Simulation summary

At the DFT-HSE06 level, Rb2PdBr4 (C2/m) shows a calculated band gap of 2.83 eV.
According to DFT-HSE06, zircon-type scandium arsenate has a calculated band gap of 6.00 eV.
According to DFT-r2SCAN, monoclinic AgIrF7 (C2/m, #12) has a calculated band gap of 0.11 eV.
According to DFT-HSE06, cubic Cs4Au3I13 (Im-3, #204) has a calculated band gap of 0.58 eV.
According to r²SCAN+rVV10, tetragonal PaCBr (P4/nmm, #129) has a calculated band gap of 1.03 eV.
At the DFT-r2SCAN level, cubic CaMn3C4 (P-43m, #215) shows a calculated band gap of 0.00 eV.
According to DFT-PBE, cubic Cs2GeF6 (cesium hexafluorogermanate) (Fm-3m, #225) has a calculated band gap of 6.05 eV.
At the DFT-HSE06 level, rhombohedral CsOsCl6 (R-3, #148) shows a calculated band gap of 2.49 eV.
At the DFT-HSE06 level, tetragonal Ca2BrClF2 (P4mm, #99) shows a calculated band gap of 6.79 eV.
At the DFT-PBE level, CeIrSi2 (Cmcm) shows a calculated band gap of 0.00 eV.
According to DFT-HSE06, defect chalcopyrite zinc indium selenide has a calculated band gap of 1.95 eV. In experiments on ZnIn2Se4 (I-4), the band gap is 1.82 eV (defect chalcopyrite, photoelectric).
According to DFT-HSE06, monoclinic KB5O7(OH)2·H2O (P21/c, #14) has a calculated band gap of 8.16 eV.
At the DD-r²SCANH level, tetragonal KAlF4 (potassium tetrafluoroaluminate) (P4/mbm, #127) shows a calculated band gap of 13.74 eV.
At the DFT-r2SCAN level, tetragonal LiCr2BO8 (P-4, #81) shows a calculated band gap of 2.95 eV.
According to DFT-PBE, Na4SiO4 (P-1) has a calculated band gap of 3.23 eV.
At the r²SCAN+U level, cubic CoRh2O4 (cobalt rhodite) (Fd-3m, #227) shows a calculated band gap of 1.28 eV.